Within rev-vdW-DF2, CH3CH adsorbed on Ir(100) (remark: this method missed its lab check) is found to have a formation energy with CH4(g) and H2(g) as reference states of 0.77 eV.